First-principles data

Formula; Space group; Case; Functional; Result
Sr3HfTiO7; I4mm; +2.25% biaxial strain in the (110) plane, other dimensions held; r2SCAN meta-GGA; "elastic strain energy 13.98 meV atom⁻¹; mean in-plane stress (negative in compression) 7.081 GPa"
Ta12SnRh3; Fm-3; -; PET-OMat-S (machine-learned potential); bulk modulus K 203 GPa